Calculated properties

Calculations on interstitial-type H defect near the boundary of non-crystalline HfO2 on non-crystalline InGa3Zn2O8 (d = 6.0 Å from interface 2 into a-HfO2, bonding: 1 O (q = +1), 2 Hf (q = -1)) with HSE06 (remark: one site in one model; shallow levels aren't counted) yield a charge state stable throughout the band gap of amorphous InGa3Zn2O8 of 1 e.